When the third intermediate in the aqueous cleavage of the Si-N bond of Si(OH)3-NHSiH3 (a cluster model of silicon nitride) by NH3 (3 further explicit waters, etchant at 1 mol/L, associative path; at this point: adduct) is calculated with B3LYP-D4/C-PCM, the interatomic distance r(Si-N) for the bond to the departing group is 2.032 Å.